Mg<sub>3</sub>Zn<sub>3</sub>S<sub>5</sub>Se(010) (space group #8), 17.7 Å thick layer / HSE12 (remark: doubtful: it includes the strain energy of another functional's geometry) / surface energy σ 0.55 J/m2
Hf<sub>2</sub>Cr<sub>3</sub>Al (space group #166), Zn-for-Al substitution, 1 out of 4 / AM05 (remark: doubtful: it includes the strain energy of another functional's geometry) / substitutional energy 0.61 eV
NpPd2Ge2 (space group I4/mmm), (100) surface, 4.1 Å film / HISS / magnetic moment 0.84 μB per atom
ScZr<sub>2</sub>Au<sub>6</sub>(100) (space group #12), 8.6 Å thick layer / r2SCAN+SOC (remark: doubtful: it includes the strain energy of another functional's geometry) / surface energy σ 1.87 J/m2
CoPtNi<sub>3</sub>Al<sub>3</sub> (space group #6), neutral vacant Al site (site 2 of 3), 24 atoms/cell / r²SCAN / density of states within about 0.4 eV of the Fermi energy 0.690 states/eV per atom
IrSbP (space group P21/c), (010) surface, 9.3 Å film / TPSS / calculated energy gap 0.00 eV
Ga<sub>2</sub>Al<sub>2</sub>N<sub>3</sub>P (space group #160) / BEEF-vdW / density of states within about 0.2 eV of the Fermi energy 0.080 states/eV per atom
Ga<sub>5</sub>NP<sub>3</sub>As (space group #160) / PET-OMAD-S+D3(BJ) (machine-learned potential) / elastic stiffness c44 39.58 GPa / Voigt-Reuss-Hill Poisson ratio ν<sub>VRH</sub> 0.289 / theoretical Vickers hardness (H<sub>v</sub>, empirical model) 6.671 GPa / longitudinal sound velocity v<sub>l</sub> (polycrystalline) 5.557 km/s / v<sub>t</sub> (polycrystal) 3.026 km/s / Debye temperature (elastic) 381.6 K
GaNbO<sub>4</sub> (space group #82), Hf-for-Nb substitution, 1 out of 4 / r²SCAN / cell spin magnetic moment 1 μ_B / largest on-site spin moment 0.190 μ_B
CuGeAsS (space group #160) / r²SCAN / lattice constant a 3.843 Å / cell parameter along the c axis 18.81 Å
Sc<sub>6</sub>PTe<sub>3</sub>Se<sub>2</sub> (space group #12), Mo-for-Sc substitution (site 2 of 2), 1 out of 18 / HSEsol / density of states within about 0.4 eV of the Fermi energy 0.309 states/eV per atom
Ag<sub>4</sub>GeSb<sub>3</sub>Te<sub>8</sub> (space group #166) / MS-PBEl / density of states within about 0.4 eV of the Fermi energy 0.309 states/eV per atom
Ni2Si, (100) film, about 8 Å thick, with Pd for the outermost Ni / r²SCAN / density of states within about 0.2 eV of the Fermi energy 0.348 states/eV per atom
Sc4CSe3 (space group Cmmm), neutral Sc vacancy (12-fold site), 32-atom cell / r²SCAN / density of states within about 0.4 eV of the Fermi energy 0.323 states/eV per atom
BaY<sub>4</sub>In<sub>5</sub> (space group #123) / r²SCAN / formation energy per atom -0.60 eV per atom
ZrPtIn<sub>5</sub> (space group #123), neutral vacant In site (11-fold site), 28-atom supercell, referenced to the pure elements / GGA-PBEsol / energy of formation 0.40 eV
CaSn<sub>2</sub>S<sub>4</sub> (space group #40), Bi-for-Sn substitution (4-fold site), dopant: Bi, 12.5% / r²SCAN / lattice constant a 9.665 Å / unit cell dimension b 10.37 Å / cell parameter along the c axis 7.428 Å / average distance from the dopant site to its 4 nearest neighbors 2.682 Å / relative change in mean atomic volume 4.257 %
WMoSe<sub>2</sub>Te<sub>2</sub> (space group #8) / MACE-MPA-0+D3(BJ) (machine-learned potential) / V/N 22.7 Å^3/atom
La<sub>5</sub>Ga<sub>2</sub>(110) (space group #72), 14.0 Å thick layer / HSE12s (remark: doubtful: it includes the strain energy of another functional's geometry) / surface energy σ 0.79 J/m2
Ru<sub>2</sub>CoCuAl<sub>2</sub>(101) (space group #123), 8.3 Å thick layer / SevenNet-0 (machine-learned potential) / surface energy σ 2.33 J/m2
Nb<sub>2</sub>V<sub>2</sub>C<sub>3</sub>(001) (space group #12), 5.0 Å thick layer / r²SCAN / surface energy σ 2.39 J/m2
Y<sub>2</sub>IrIn(110) (space group #123), 7.3 Å thick layer / r²SCAN / average nearest-neighbor distance ⟨d<sub>NN</sub>⟩ 2.988 Å / film thickness t from the outermost nuclear positions 5.025 Å / minimum distance between any two atoms 2.769 Å
rock-salt CeO(001), 9.8 Å thick layer / HSE / density of states within about 0.2 eV of the Fermi energy 0.622 states/eV per atom
Ba2In5Ga3 (space group P-4m2), neutral Ga vacancy (4-fold site), 30-atom cell / r²SCAN / density of states within about 0.4 eV of the Fermi energy 0.274 states/eV per atom
MoRh3Al2 (space group P4/mmm) / r2SCAN+rVV10 / density of states within about 0.4 eV of the Fermi energy 0.410 states/eV per atom
BaLaFeBiO<sub>6</sub> (space group #8), neutral vacant O site (site 2 of 4), 30 atoms/cell / r²SCAN / density of states within about 0.4 eV of the Fermi energy 0.108 states/eV per atom / spin polarization near the Fermi level 38.28 % / cell spin magnetic moment 12.03 μ_B / largest on-site spin moment 3.816 μ_B
Fe<sub>2</sub>GaAl (space group #225), neutral vacant Ga site, 32-atom supercell, referenced to the pure elements / GGA-PBEsol / energy of formation 2.54 eV
Na5InO4 (space group Pmmn), (100) surface, 11.0 Å film / GGA-PBEsol / calculated energy gap 1.45 eV
Rb3CoH6 (space group Fm-3m), neutral Rb vacancy (12-fold site), 40-atom cell / GGA-PBEsol / mean outward displacement of first-shell atoms from the defect site 0.138 Å / largest displacement of a host atom 0.320 Å
TlCuBiCl6 (space group C2), (100) surface, 13.8 Å film / r²SCAN / electron affinity χ 6.14 eV
Bi (space group P63/mmc), (10-11) surface, 7.7 Å film / r²SCAN / surface energy σ 0.44 J/m2; vs lab value: Bi (phase not stated): mean surface energy = 0.501 J/m² (509 to 518 K)
W3Mo3Pt2 (space group P4mm) / GGA-PBEsol / density of states within about 0.4 eV of the Fermi energy 0.805 states/eV per atom